At the r²SCAN level, InMg2NaSeS3 in Cm, No. 8 shows a ΔHf of -1.32 eV/atom.

At the PET-MAD-S 1.6 (machine-learned potential) level, RuTa3N4 in P-6m2, No. 187 shows a ΔHf of -0.79 eV/atom.

According to PBEsol, CdPd2Ca2 in Immm, No. 71 has a ΔHf of -0.64 eV/atom.

According to MACE-MPA-0 (machine-learned potential), ZrMgO3 in R-3c, No. 167 has a ΔHf of -3.12 eV/atom.